Computed values

Compound, System, Theory, Remark, Harmonic vibrational frequency [cm^-1]
amorphous SiO2 with 4.1 OH/nm², "gain peak (mostly the umbrella of CH3 bonded to C) in the infrared difference spectrum (after less before, reacting groups only, field normal to the surface, 20 cm-1 line width) of the step O-H* + SiMe3(NEt2) → O-SiMe2(NEt2)* + CH4, slab model with a cell area of 1.5 nm²", r2SCAN+rVV10, "such values missed their lab check in r2SCAN+rVV10; one small patch, and a learned potential made the glass; the product may have lower forms", 1394